(H3O)Br·H2O [Cm] / r2SCAN+rVV10 / total magnetic moment per atom 0.0 μ_B/atom
Ta$_3$OsCu$_2$Si$_3$ [Amm2] / PBE / total magnetic moment per atom 0.0 μ_B/atom
BeB$_5$P$_3$ [R3m] / PBE / total magnetic moment per atom 0.0 μ_B/atom
MnP9F2 [P-3m1] / r2SCAN+rVV10 (remark: the magnetic order is undecided) / total magnetic moment per atom 0.4 μ_B/atom
CsRhF$_4$ [C2/c] / r2SCAN / total magnetic moment per atom 0.0 μ_B/atom
Li$_4$TiS$_4$ [I$\bar{4}$2m] / r2SCAN+rVV10 / ΔE$_f$ -1.5 eV per atom
thallium(I) orthoborate [P$\bar{6}$2m] / rev-vdW-DF2 / ΔE$_f$ -1.2 eV per atom
TlVMoBr$_6$ [Cm] / r2SCAN+U+rVV10 / ΔE$_f$ -1.0 eV per atom